Computed values

| compound | theory | remark | log10 of the high-pressure-limit rate constant in s⁻¹ at 200 °C | log10 of the high-pressure-limit rate constant in s⁻¹ at 300 °C | log10 of the high-pressure-limit rate constant in s⁻¹ at 400 °C |
|---|---|---|---|---|---|
| gas-phase reaction Sr(OiPr)2 → Sr(OH)(OiPr) + propene | transition-state theory on ωB97M-V//PBE0-D3(BJ) | not checked against measurements | -15.2 | -10.2 | -6.7 |
| gas-phase reaction Ti(NEt2)(OMe)3 → TiH(OMe)3 + EtN=CHMe | transition-state theory on ωB97M(2)//PBE0-D3(BJ) | not checked against measurements | -7.2 | -3.7 | -1.2 |
| the gas-phase reaction SbH2(nPr) → SbH3 + propene | transition-state theory on ωB97M(2)//PBE0-D3(BJ) | not checked against measurements | -14.7 | -9.7 | -6.2 |
| the gas-phase reaction Bi(OtBu)3 → Bi(OH)(OtBu)2 + Me2C=CH2 | transition-state theory on r²SCAN-D4//PBE0-D3(BJ) | not checked against measurements | -9.4 | -5.3 | -2.4 |
| gas-phase reaction SiCl3(NiPr2) → SiCl3(NHiPr) + propene | transition-state theory on CCSD(T)//PBE0-D3(BJ) | not checked against measurements | -18.0 | -12.4 | -8.5 |
| gas-phase reaction TeH(NEt2) → TeH(NHEt) + C2H4 | transition-state theory on r²SCAN-D4//PBE0-D3(BJ) | not checked against measurements | -12.1 | -7.6 | -4.4 |
| gas-phase reaction Si(nPr)(NMe2)3 → SiH(NMe2)3 + propene | transition-state theory on ωB97M(2)//PBE0-D3(BJ) | not checked against measurements | -25.4 | -18.7 | -14.0 |
| gas-phase reaction GeMe3(OEt) → GeMe3(OH) + C2H4 | transition-state theory on r²SCAN-D4//PBE0-D3(BJ) | not checked against measurements | -14.1 | -9.2 | -5.7 |
| gas-phase reaction Ge(NEtMe)2 → Ge(NHMe)(NEtMe) + C2H4 | transition-state theory on CCSD(T)//PBE0-D3(BJ) | not checked against measurements | -17.7 | -12.2 | -8.4 |
| gas-phase reaction Ti(OiPr)4 → TiH(OiPr)3 + Me2CO | transition-state theory on PBE0-D3(BJ) | not checked against measurements; the saddle lies below the separated products | -8.4 | -4.5 | -1.7 |
| the gas-phase reaction GaCl2(NHEt) → GaHCl2 + HN=CHMe | transition-state theory on PBE0-D3(BJ) | not checked against measurements | -4.9 | -1.8 | 0.4 |
| gas-phase reaction La(OiPr)3 → La(OH)(OiPr)2 + propene | transition-state theory on ωB97M-V//PBE0-D3(BJ) | not checked against measurements | -17.0 | -11.7 | -7.9 |